First-principles data

According to HSE06 on r2SCAN+rVV10 geometries, monoclinic P21/c HfO2 co-doped with Ca (3.12%) and Mo (3.12%) on the cation sublattice (stress-free, one quasi-random Hf30CaMoO64 cell) (remark: not checked against measurements) has an energy relative to the polar Pca21 phase of -60.9 meV per formula unit. At the PBEsol level, ZrO2, antipolar o-phase (Pbca), Sr on 3.12% of cation sites, 1.56% of O sites vacant for charge compensation and another 3.12% of O sites vacant without compensation (stress-free, one quasi-random Zr31SrO61 cell) (remark: not checked against measurements) shows an energy relative to the polar Pca21 phase of -9.6 meV per formula unit. At the r²SCAN level, ZrO2:V,N (antipolar Pbca, V = 12.5% of cations, N = 6.25% of anions) (stress-free, one quasi-random Zr28V4O60N4 cell) (remark: not checked against measurements; the polar phase is strongly distorted; a more distorted form of the stress-free polar phase is lower) shows an energy relative to the polar Pca21 phase of 40.1 meV per formula unit. At the PBEsol level, antipolar orthorhombic HfO2 (space group 61, Pbca) with La occupying 6.25% of cation sites and compensating vacancies on 1.56% of O sites, dopant layers filling adjacent cation planes in turn along the polar phase's b axis (stress-free, Hf30La2O63 cell) (remark: not checked against measurements) shows an energy relative to the polar Pca21 phase of -14.4 meV per formula unit. At the PBEsol level, monoclinic (P21/c) ZrO2 with Sr on 3.12% of the cation sites and Nb on 6.25% of the cation sites (stress-free, one quasi-random Zr29Nb2SrO64 cell) (remark: not checked against measurements) shows an energy relative to the polar Pca21 phase of -46.3 meV per formula unit. According to LDA, Mg-doped monoclinic ZrO2 (P21/c) with 3.12% of cation sites doped, charge-compensating O vacancies on 1.56% of O sites and uncompensated O vacancies on a further 3.12% (stress-free, one quasi-random Zr31MgO61 cell) (remark: not checked against measurements) has an energy relative to the polar Pca21 phase of -28.7 meV per formula unit. At the PBEsol level, tetragonal (P42/nmc) Hf0.5Zr0.5O2 with Ba on 6.25% of the cation sites and W on 6.25% of the cation sites (stress-free, one quasi-random Hf14Zr14Ba2W2O64 cell) (remark: the same calculation in r2SCAN+rVV10 missed its lab check; the tetragonal cell is distorted, and is tetragonal only on average) shows an energy relative to the polar Pca21 phase of -15.9 meV per formula unit. According to r²SCAN, monoclinic (P21/c) Hf0.5Zr0.5O2 with Al on 6.25% of the cation sites and H on 3.12% of the anion sites (stress-free, one quasi-random Hf15Zr15Al2O62H2 cell) (remark: not checked against measurements) has an energy relative to the polar Pca21 phase of -45.3 meV per formula unit. At the r²SCAN level, Hf0.25Zr0.75O2 + 6.25 at.% La (cation basis), orthorhombic Pbca, antipolar, with 1.56% of O sites empty to balance the dopant charge (stress-free, one quasi-random Zr23Hf7La2O63 cell) (remark: not checked against measurements) shows an energy relative to the polar Pca21 phase of -4.8 meV per formula unit. At the HSE06 on r2SCAN+rVV10 geometries level, tetragonal P42/nmc Hf0.25Zr0.75O2 with Ba substituting 6.25% of the cation sites and charge-compensating vacancies on 3.12% of the O sites (stress-free, one quasi-random Zr23Hf7Ba2O62 cell) (remark: the same calculation in r2SCAN+rVV10 missed its lab check; the tetragonal cell is distorted, and is tetragonal only on average) shows an energy relative to the polar Pca21 phase of -1.3 meV per formula unit. According to HSE06 on r2SCAN+rVV10 geometries, tetragonal (P42/nmc) Hf0.5Zr0.5O2 co-doped with 3.12 at.% Y and 3.12 at.% P (cation basis) (stress-free, one quasi-random Hf15Zr15YPO64 cell) (remark: the same calculation in r2SCAN+rVV10 missed its lab check) has an energy relative to the polar Pca21 phase of -23.6 meV per formula unit. At the PBEsol level, antipolar orthorhombic (Pbca) ZrO2 with Sc on 12.5% of the cation sites and W on 6.25% of the cation sites (stress-free, one quasi-random Zr26Sc4W2O64 cell) (remark: not checked against measurements) shows an energy relative to the polar Pca21 phase of -6.0 meV per formula unit. According to HSE06 on r2SCAN+rVV10 geometries, antipolar orthorhombic (Pbca) ZrO2 co-doped with 3.12 cat.% Ge and 3.12 cat.% Ce (stress-free, one quasi-random Zr30GeCeO64 cell) (remark: not checked against measurements) has an energy relative to the polar Pca21 phase of 14.1 meV per formula unit. At the PBEsol level, antipolar orthorhombic (Pbca) ZrO2 co-doped with 3.12 cat.% Mg and 6.25 cat.% Nb (stress-free, one quasi-random Zr29Nb2MgO64 cell) (remark: not checked against measurements) shows an energy relative to the polar Pca21 phase of -10.5 meV per formula unit. According to HSE06 on r2SCAN+rVV10 geometries, monoclinic (P21/c) ZrO2 with Al on 6.25% and Si on 3.12% of cation sites and compensating vacancies on 1.56% of O sites (stress-free, one quasi-random Zr29Al2SiO63 cell) (remark: not checked against measurements; the polar phase is strongly distorted; the monoclinic phase is strongly distorted) has an energy relative to the polar Pca21 phase of -50.6 meV per formula unit. At the HSE06 on r2SCAN+rVV10 geometries level, antipolar orthorhombic (Pbca) Hf0.5Zr0.5O2 with Y on 9.38% of the cation sites and V on 9.38% of the cation sites (stress-free, one quasi-random Hf13Zr13Y3V3O64 cell) (remark: not checked against measurements; the polar phase is strongly distorted) shows an energy relative to the polar Pca21 phase of 47.3 meV per formula unit. According to LDA, P42/nmc-phase ZrO2 with 3.12% Mg cation substitution, charge-compensated by vacancies on 1.56% of O sites, plus uncompensated vacancies on another 1.56% of O sites (stress-free, one quasi-random Zr31MgO62 cell) (remark: the same calculation in r2SCAN+rVV10 missed its lab check) has an energy relative to the polar Pca21 phase of -4.7 meV per formula unit. At the r²SCAN level, antipolar orthorhombic (Pbca) HfO2 with La on 12.5% of the cation sites and compensating vacancies on 3.12% of the O sites, with the dopants clustered on neighbouring sites (stress-free, Hf28La4O62 cell) (remark: not checked against measurements; the polar phase is strongly distorted) shows an energy relative to the polar Pca21 phase of -12.9 meV per formula unit. At the PBEsol level, tetragonal (P42/nmc) Hf0.5Zr0.5O2 with Tb on 6.25% of the cation sites and compensating vacancies on 1.56% of the O sites (stress-free, one quasi-random Hf15Zr15Tb2O63 cell) (remark: the same calculation in r2SCAN+rVV10 missed its lab check) shows an energy relative to the polar Pca21 phase of 17.5 meV per formula unit. At the r²SCAN level, tetragonal (P42/nmc) Hf0.5Zr0.5O2 co-doped with 3.12 at.% Ga and 3.12 at.% P (cation basis) (stress-free, one quasi-random Hf15Zr15GaPO64 cell) (remark: the same calculation in r2SCAN+rVV10 missed its lab check) shows an energy relative to the polar Pca21 phase of -24.5 meV per formula unit. At the PBEsol level, monoclinic P21/c ZrO2 co-doped with Zn (3.12%) and W (3.12%) on the cation sublattice (stress-free, one quasi-random Zr30ZnWO64 cell) (remark: not checked against measurements) shows an energy relative to the polar Pca21 phase of -48.9 meV per formula unit. According to PBEsol, antipolar orthorhombic Hf0.5Zr0.5O2 (space group Pbca) in which aluminum and scandium substitute for 3.12% and 3.12% of the cations, respectively, and 1.56% of the oxygen sites are left empty to compensate (stress-free, one quasi-random Hf15Zr15AlScO63 cell) (remark: not checked against measurements) has an energy relative to the polar Pca21 phase of -11.3 meV per formula unit. At the LDA level, antipolar orthorhombic (Pbca) ZrO2 with Sc on 6.25% of the cation sites and Cl on 3.12% of the anion sites (stress-free, one quasi-random Zr30Sc2O62Cl2 cell) (remark: not checked against measurements) shows an energy relative to the polar Pca21 phase of -16.8 meV per formula unit. At the PBEsol level, tetragonal (P42/nmc) ZrO2 co-doped with 6.25 at.% Y and 3.12 at.% W (cation basis) (stress-free, one quasi-random Zr29Y2WO64 cell) (remark: the same calculation in r2SCAN+rVV10 missed its lab check) shows an energy relative to the polar Pca21 phase of 2.6 meV per formula unit. At the HSE06 on r2SCAN+rVV10 geometries level, monoclinic HfO2 of space group P21/c doped with Al at a 6.25% cation-site fraction and H at a 3.12% anion-site fraction (stress-free, one quasi-random Hf30Al2O62H2 cell) (remark: not checked against measurements) shows an energy relative to the polar Pca21 phase of -60.3 meV per formula unit. According to r²SCAN, monoclinic (P21/c) HfO2 with Si on 3.12% of the cation sites and Ti on 3.12% of the cation sites (stress-free, one quasi-random Hf30SiTiO64 cell) (remark: not checked against measurements) has an energy relative to the polar Pca21 phase of -60.4 meV per formula unit. According to HSE06 on r2SCAN+rVV10 geometries, P21/c HfO2 with 6.25% of the cations replaced by Tm, charge-balanced by O vacancies at 1.56% site concentration (stress-free, one quasi-random Hf30Tm2O63 cell) (remark: not checked against measurements) has an energy relative to the polar Pca21 phase of -61.0 meV per formula unit. At the r²SCAN level, non-polar orthorhombic (Pbcn) HfO2 with Ca on 6.25% of the cation sites and W on 6.25% of the cation sites (stress-free, one quasi-random Hf28Ca2W2O64 cell) (remark: not checked against measurements) shows an energy relative to the polar Pca21 phase of 4.3 meV per formula unit. According to PBEsol, monoclinic P21/c HfO2 co-doped with Ba (3.12%) and W (3.12%) on the cation sublattice (stress-free, one quasi-random Hf30BaWO64 cell) (remark: not checked against measurements) has an energy relative to the polar Pca21 phase of -47.3 meV per formula unit. At the r²SCAN level, monoclinic (P21/c) ZrO2 with Tm on 12.5% of the cation sites and compensating vacancies on 3.12% of the O sites (stress-free, one quasi-random Zr28Tm4O62 cell) (remark: not checked against measurements) shows an energy relative to the polar Pca21 phase of -33.9 meV per formula unit. At the LDA level, Hf0.75Zr0.25O2 + 12.5 at.% Al (cation basis), orthorhombic Pbca, antipolar, with 3.12% of O sites empty to balance the dopant charge (stress-free, one quasi-random Hf21Zr7Al4O62 cell) (remark: not checked against measurements) shows an energy relative to the polar Pca21 phase of -6.5 meV per formula unit. According to LDA, tetragonal (P42/nmc) ZrO2 co-doped with 12.5 at.% Sc and 6.25 at.% Mo (cation basis) (stress-free, one quasi-random Zr26Sc4Mo2O64 cell) (remark: the same calculation in r2SCAN+rVV10 missed its lab check) has an energy relative to the polar Pca21 phase of -15.7 meV per formula unit.